Computed values

HSE06 on r²SCAN+rVV10 geometries predicts that substitutional O on the N site at the 180° domain wall lying in the (21-30) plane of wurtzite AlN (an IDB* with a kink every 2½ cells, whose step moves those kinks, charge +1, one defect per 82 Å² of wall) (remark: not checked against measurements; uncorrected for its images' field, which can attract the wall) has an E$_{b}$ to the domain wall (positive if attractive) of 0.145 eV and an energy difference between the two domains (absolute value) of 0.000 eV.
PBEsol on r²SCAN+rVV10 geometries predicts that (Sc_Al, V_N) defect pair at the 180° domain wall parallel to (21-30) in hexagonal wurtzite AlN (an IDB* with a kink every 2½ cells, whose step moves those kinks, charge +1, defect at (0.333, 0.667, 0) and (-0.333, 0.333, 0) of the non-polar parent's cell, one defect per 82 Å² of wall) (remark: not checked against measurements; uncorrected for its images' field, which can attract the wall) has an E$_{b}$ to the domain wall (positive if attractive) of 0.318 eV and an energy difference between the two domains (absolute value) of 0.001 eV.
r²SCAN+rVV10 predicts that Sc substituting for Al paired with O substituting for N at the 180° domain wall on (11-20) in wurtzite AlN (the armchair inversion boundary, charge +1, defect at (0.333, 0.667, 0) and (-0.333, 0.333, 0) of the non-polar parent's cell, one defect per 107 Å² of wall) (remark: not checked against measurements; uncorrected for its images' field, which can attract the wall) has an E$_{b}$ to the domain wall (positive if attractive) of 0.153 eV and an energy difference between the two domains (absolute value) of 0.000 eV.
r²SCAN on r²SCAN+rVV10 geometries predicts that paired Al_Hf and V_O at the 180° DW on (010) in o-HfO$_{2}$ (Pca2_1) (with the tetragonal pattern kept and the polar layers in register, charge +1, defect at (0, 0, 0) and (-0.25, -0.25, 0.25) of the non-polar parent's cell, 3-fold O site, one defect per 53 Å² of wall) (remark: not checked against measurements; the wall slides freely from some places; the wall is held partway through a step, so it depends on the defects' spacing; uncorrected for its images' field, which can attract the wall) has an E$_{b}$ to the domain wall (positive if attractive) of 1.086 eV.